Calculated properties

Si(100)-(2×1), with one Br on each dimer atom, etch step (*Si)2SiBr2 + HBr(g) → (*Si)SiBr3 + *SiH (HBr breaking the Si-Si back bond; once the site has reacted with 1 HBr), 1.18 nm² cell | transition-state theory on RPBE//r2SCAN+rVV10 (remark: r2SCAN+rVV10 missed its lab check on barriers; a lower path may exist; includes the strain of a crowded layer) | base-10 logarithm of the forward rate per unoccupied site in s⁻¹, from the gas at 1 Torr, 25 °C -40.2 | base-10 logarithm of the forward rate per unoccupied site in s⁻¹, from the gas at 1 Torr, 250 °C -22.0 | base-10 logarithm of the forward rate per unoccupied site in s⁻¹, from the gas at 1 Torr, 600 °C -12.2
α-quartz SiO2(0001) with 9.7 geminal silanols per nm², etch step (*O)2Si(OH)2 + HF(g) → (*O)SiF(OH)2 + *OH (HF breaking the Si-O back bond, with a neighbouring group of the surface as the proton's relay), 1.44 nm² cell | transition-state theory on RPBE//r2SCAN+rVV10 (remark: r2SCAN+rVV10 missed its lab check on barriers; a higher saddle may lie on the way) | base-10 logarithm of the forward rate per unoccupied site in s⁻¹, from the gas at 1 Torr, 25 °C -27.0 | base-10 logarithm of the forward rate per unoccupied site in s⁻¹, from the gas at 1 Torr, 250 °C -14.6 | base-10 logarithm of the forward rate per unoccupied site in s⁻¹, from the gas at 1 Torr, 600 °C -7.9 | base-10 logarithm of the forward rate constant in s⁻¹ at 25 °C, with the adsorbed state as the initial state -21.1 | base-10 logarithm of the forward rate constant in s⁻¹ at 250 °C, with the adsorbed state as the initial state -6.9